| formula | symmetry | case | theory | calculated energy gap at the crystal face [eV] |
|---|---|---|---|---|
| monoclinic Ag$_2$Ga$_2$SSe$_3$ | C2 | face: (0 0 1) | a search for surface states (r2SCAN+rVV10) | 1.16 |
| half-Heusler NbRuSb | - | face: (1 1 0) | a search for surface states (r2SCAN) | 0.14 |
| wurtzite-stannite CdCu$_2$S$_4$Si | - | face: (1 1 0) | a search for surface states (r2SCAN) | 1.41 |
| RaSrTi2O6 | P4/mmm | face: (1 0 0) | a search for surface states (r2SCAN) | 0.81 |
| cubic ordered ZnTe$_{0.75}$Se$_{0.25}$ | P$\bar{4}$3m | - | a search for surface states (r2SCAN+rVV10) | 1.58 |
| orthorhombic ordered Cd$_{0.8}$Zn$_{0.2}$S | Cmc2$_1$ | - | a search for surface states (r2SCAN) | 1.79 |
| Ga2SiTe | I-42d | - | a search for surface states (r2SCAN) | 0.83 |
| olivine-type Al$_2$BeO$_4$ | - | face: (1 0 0) | a search for surface states (r2SCAN) | 4.49 |